First-principles data

We ran rigid-ion Morse (force field) on Sn2TiSrBa2O9 (P-3m1) (remark: doubtful: the cell and its end members may not have kept one structure) and found that its energy of mixing ΔE_mix (reference states: Ba3TiSn2O9 and Sr3TiSn2O9, both in space group P-3m1) is 2.841 meV atom⁻¹.